{"formula": "zinc blende AlN with Zn on 8.33% of the cation sites and Sn on 8.33% of the cation sites", "case": "stress-free, one quasi-random Al40Zn4Sn4N48 cell", "xc": "DFT-LDA", "remark": "not checked against measurements", "a-axis length [angstrom]": 4.402}
{"formula": "interstitial H near the interface of SiO2 on Si(111)", "case": "9.0 Å into the Si from interface 2, bonded to 2 Si at charge +1, bonded to 1 Si at charge -1, Fermi level at the VBM of Si, against H2 molecules", "xc": "HSE06 hybrid DFT", "remark": "one site in one model; not checked against measurements", "formation energy for a defect charge of +1 [eV]": 0.85, "formation energy for a defect charge of 0 [eV]": 1.78, "formation energy for a defect charge of -1 [eV]": 2.47}
{"formula": "tetragonal (P42/nmc) Hf0.5Zr0.5O2 with Sr on 6.25% of the cation sites and compensating vacancies on 3.12% of the O sites", "case": "clamped to the polar phase's (001) plane at +2% biaxial strain, in its own lowest orientation, one quasi-random Hf15Zr15Sr2O62 cell", "xc": "r2SCAN meta-GGA", "remark": "not checked against measurements; the tetragonal cell is distorted, and is tetragonal only on average", "ε_∞ (mean)": 4.70}
{"formula": "amorphous GaZnO_x (Ga/Zn = 1/1)", "case": "Zn atom (bonded to 3 O; to 4 O without the defect; 2.49 Å from the defect) at interstitial H (charge -1; as a hydroxyl; nearest metals Zn at 2.3 Å, Zn at 2.5 Å, Zn at 2.6 Å, Zn at 2.6 Å and Ga at 2.8 Å)", "xc": "LAK on r2SCAN geometries", "remark": "such values missed their lab check; a learned potential made the glass; metals trap two of the electrons", "C_Q (e²qQ/h) of ⁶⁷Zn [MHz]": -24.8}
{"formula": "Cl/Rh(100) with 20.9 Cl atoms nm⁻² adsorbed on the originally clean surface", "case": "reaction HCl(g) → Cl(surface) + 1/2 H2(g), in-plane supercell area: 1.15 nm2", "xc": "RPBE//r2SCAN+rVV10", "remark": "r2SCAN+rVV10 missed its lab check; a rebuilt layer, which a real surface needn't reach; r2SCAN+rVV10's magnetism here may be an artefact", "coverage-averaged reaction energy, 0 → this coverage [eV]": 0.18}
{"formula": "α-cristobalite SiO2(101) with 4.9 single silanols per nm²", "case": "band of the symmetric Si-C stretch of CH3 bonded to Si (mixed with the symmetric Si-O stretch of O bonded to two Si; one mode per cell) at the reacting site before the step O-SiMe3* + Al2Me6 → O-Al2Me5* + SiMe4 (earlier: SiMe3(NMe2) binds at O-H and loses NMe2 as HNMe2), 1.6 nm² cell", "xc": "rev-vdW-DF2", "mean bond distance of the stretching bonds [angstrom]": 1.871}
{"formula": "interstitial O in the subsurface of Sc-terminated ScSi(010)", "case": "axes c < a < b, the most weakly bound atom of an adsorbed layer of 10.3 O atoms/nm² (6 per cell), with the others left on the surface, most stable site up to 2.15 Å deep", "xc": "rev-vdW-DF2", "remark": "a whole plane shifted sideways, so it may depend on the slab's size; metastable, as a structure with another adatom moved lies lower", "height of O relative to the top atomic plane of the clean surface [angstrom]": -0.64, "shortest O–Si distance [angstrom]": 1.75, "shortest O–Sc distance [angstrom]": 2.06, "distance between O and its nearest O neighbour in the adsorbed layer [angstrom]": 2.46, "net charge on oxygen (Bader partitioning) [e]": -1.47}
{"formula": "Ag impurity at the coincidence-matched Mo(110)/bilayer-graphene heterointerface", "case": "1.12 nm² per solute atom, 16:22 coincidence of surface unit cells, 6.2° in-plane rotation, strain in graphene of -0.1% and -2.6%", "xc": "RPBE+D4", "remark": "the same calculation in r2SCAN missed its lab check; an idealized interface, with no sites tried inside the graphene; its dispersion energy is unsure; its electronic state is unsure", "Rice–Wang ΔW_sep per solute atom (solute on the graphene fracture surface, < 0 if embrittling) [eV]": 2.05}
{"formula": "a-InGaZnO (In:Ga:Zn = 1:4:1)", "case": "Zn atom (bonded to 5 O and 1 H; to 5 O without the defect; 1.80 Å from the defect) at interstitial H (charge -1; as H on metal; nearest metals Ga at 1.6 Å, Zn at 1.8 Å, Ga at 2.8 Å, Ga at 2.9 Å and In at 3.1 Å)", "xc": "LAK on r2SCAN geometries", "remark": "such values missed their lab check; a learned potential made the glass; usually not the lowest form at this charge; includes a lasting rearrangement of the glass", "C_Q (e²qQ/h) of ⁶⁷Zn [MHz]": 11.4}
{"formula": "tetragonal (P42/nmc) Hf0.5Zr0.5O2 with Ho on 12.5% of the cation sites and compensating vacancies on 3.12% of the O sites", "case": "stress-free, one quasi-random Hf14Zr14Ho4O62 cell", "xc": "r2SCAN meta-GGA", "remark": "not checked against measurements; the tetragonal cell is distorted, and is tetragonal only on average", "ε_∞ (mean)": 4.78}
{"formula": "bixbyite-structure In₂O₃(111) surface hydroxylated with 3.4 bridge-bonded OH per nm²", "case": "reaction O-H* + In(EtCp) → O-In* + EtCpH (first ligand exchange), 1.78 nm² simulation cell", "xc": "r2SCAN+rVV10", "remark": "not checked against measurements; a bond of the adsorbed molecule has already changed", "precursor-state adsorption energy before reaction (negative = bound) [eV]": -1.67}
{"formula": "cubic yttria", "sg": "Ia-3", "case": "vacancy-nitrogen pair (V_{O}–N_{O}), charge +2, spin 1/2, about C1 symmetry, nucleus: O with 4 Y at 2.21 to 2.34 Å, 3.28 Å from the atom with the most spin", "xc": "HSE06 hybrid DFT", "¹⁷O Fermi contact term [MHz]": -2.22, "anisotropic part b of the ¹⁷O hyperfine interaction (A∥ = a_iso + 2b) [MHz]": -2.02, "¹⁷O C_Q [MHz]": -0.89, "asymmetry parameter of the electric-field-gradient (EFG) tensor": 0.43, "site spin magnetisation (Voronoi-cell integration) [electrons]": 0.011, "p-projected spin magnetization within the atom's PAW sphere [electrons]": 0.010}
{"formula": "the aqueous cleavage of the Ge-Si bond of GeH(OH)2-SiH3 (a cluster model of SiGe) by NH2O⁻", "case": "3 further explicit waters, etchant at 1 mol/L, associative path", "xc": "r2SCAN-D4/SMD//B3LYP-D4", "remark": "this method missed its lab check; the change with temperature is unreliable; ωB97M-V's barriers for Ge and SiGe are far above those from measured etch rates", "log10 of the pseudo-first-order Eyring rate constant per bond in s⁻¹ at 80 °C and 1 mol/L etchant": -1.2}
{"formula": "intermediate of the gas-phase reaction RuCp2 + Si(OCH3)(OSiH3)3 → Ru(CH3O)Cp + Si(OSiH3)3(cyclo[CHCHCHCHCH])", "case": "singlet, with both the old and the new bonds; second reactant: a molecular model of a methoxy group; surface modeled: silica", "xc": "ωB97M-V//ωB97X-D3(BJ)", "remark": "not checked against measurements", "relative enthalpy ΔH at 298 K (isolated reactants taken as zero) [kJ/mol]": 206.6}
{"formula": "substitutional Cu–V_Ni pair diffusion along the Σ3 (111)[1-10] symmetric tilt grain boundary in CsCl-type NiAl", "xc": "DFT (PBEsol)", "remark": "not checked against measurements; a lower path may exist", "diffusion barrier along [1-10] [eV]": 2.46, "diffusion barrier along [11-2] [eV]": 2.46, "migration barrier along the easiest direction, referenced to bulk [eV]": -0.21, "migration barrier in the easiest direction minus the bulk's, plus the segregation energy [eV]": -0.62}
{"formula": "rutile titania", "sg": "P4₂/mnm", "case": "fluorine-fluorine pair (F_{O}–F_{O}), charge 0, spin 1, about C2 symmetry, nucleus: O with 3 Ti at 1.86 to 2.03 Å, 2.03 Å from the atom with the most spin, mean of 2 alike", "xc": "PBEsol on HSE06 geometries", "¹⁷O Fermi contact term [MHz]": 1.79, "anisotropic part b of the ¹⁷O hyperfine interaction (A∥ = a_iso + 2b) [MHz]": -0.85, "site spin magnetisation (Voronoi-cell integration) [electrons]": 0.011}
{"formula": "Si(100)-(2×1)-H phase with all dimers doubly occupied as H–Si–Si–H", "case": "band of the Ir-Si stretch of Si bonded to Ir and three Si (mixed with the motion of the slab's own bonds; one mode per cell) at the reacting site after the step Si-H* + Ir(acac)3 → Si-Ir(acac)2* + Hacac, slab model with a cell area of 1.2 nm²", "xc": "rev-vdW-DF2", "remark": "the product may have lower forms", "mean bond distance of the stretching bonds [angstrom]": 2.326}
{"formula": "sapphire (aluminum oxide)", "case": "rhenium-on-aluminum substitution (Re_{Al}), ground-state structure at each charge state q", "xc": "HSE06 hybrid DFT", "remark": "the supercell may bias an open shell's anisotropy; not checked against measurements", "formation energy change ΔE_form of the defect in charge state 0 for a -1.5% hydrostatic change in cell volume [meV]": 210, "formation energy change ΔE_form of the defect in charge state 0 for a +1.5% hydrostatic change in cell volume [meV]": -201, "ΔE_form (-2% biaxial strain, (001) plane, q = 0) [meV]": 422, "ΔE_form (+2% biaxial strain, (001) plane, q = 0) [meV]": -436, "change in defect formation energy at -1% strain under uniaxial stress along [100] for charge state 0, most favorable orientation [meV]": 65, "change in defect formation energy at +1% strain under uniaxial stress along [100] for charge state 0, most favorable orientation [meV]": -84}
{"formula": "the second intermediate in the aqueous cleavage of the Si-O bond of Si(OH)2F-OSi(OH)3 (a cluster model of SiO2) by acid hydrolysis with H3O⁺", "case": "6 further explicit waters, etchant at 1 mol/L, associative path; at this point: adduct", "xc": "B3LYP-D4/C-PCM", "length of the Si–O bond to the leaving group [angstrom]": 1.873}
{"formula": "amorphous InZnO_x (In/Zn = 2/1)", "case": "O atom (bonded to 2 In and 1 Zn; to 2 In and 2 Zn without the defect; 3.00 Å from the defect) at interstitial H (charge -1; as H on metal; nearest metals Zn at 1.7 Å, In at 1.9 Å, Zn at 2.8 Å, Zn at 3.0 Å and Zn at 3.4 Å)", "xc": "r2SCAN meta-GGA", "remark": "not checked against measurements; a learned potential made the glass; usually not the lowest form at this charge; includes a lasting rearrangement of the glass; without the cell's charged background, about 0.2 eV higher per unit of positive charge; with the core hole its sign may differ", "O 1s BE shift (initial state only) vs. mean O BE of the defect-free film [eV]": -0.28, "O 1s binding energy shift in the initial-state approximation, relative to the same atom without the defect [eV]": -0.42}
{"formula": "Si2N2O", "sg": "Cmc21", "case": "Ni on Si's site, charge +1, spin 5/2, about C1 symmetry", "xc": "DD-PBE0 on HSE06 geometries", "total net spin on nitrogen atoms [electrons]": 2.60, "total net spin on nickel atoms [electrons]": 2.00, "total net spin on oxygen atoms [electrons]": 0.35, "total net spin on silicon atoms [electrons]": 0.05}
{"formula": "Co(EtCp)2 adsorbed on Co/Si-terminated CoSi2(110)", "xc": "rev-vdW-DF2", "remark": "this method missed its lab check", "adsorption energy, with more negative values meaning stronger binding [eV]": -1.75, "formation energy E_f with respect to solid cobalt and gaseous CH₄ and H₂ [eV]": 12.78}
{"formula": "hydroxyl-covered monoclinic HfO₂(001) with 7.6 bridged OH groups per nm²", "case": "band of the antisymmetric Hf-O stretch of O bonded to two Hf and Mo (mixed with the Hf-O stretch of O bonded to two Hf and Mo; antisymmetric Mo-O stretch of O bonded to two Hf and Mo; the lower in wavenumber of 2 such; one mode per cell) at the reacting site after the step O-H* + O-MoO2Cl* → (O)2MoO2* + HCl (earlier: MoO2Cl2 binds at O-H and loses Cl as HCl), slab model with a cell area of 1.1 nm²", "xc": "DFT (PBEsol)", "remark": "not checked against measurements; the product may have lower forms; less sure, as it couples to atoms that were held", "infrared band strength per cell for out-of-plane polarisation [km/mol]": 0.6}
{"formula": "a regular Al-O bond near the interface of amorphous Al2O3 on amorphous SiO2", "case": "0.1 Å into the amorphous Al2O3 from interface 2, total charge 0, reaction: Al-O + H2 → Al-H + H-O", "xc": "HSE06 hybrid DFT", "remark": "one path at one site in one model; the bonds that change differ from those named; not checked against measurements", "ΔE_rxn [eV]": 0.69}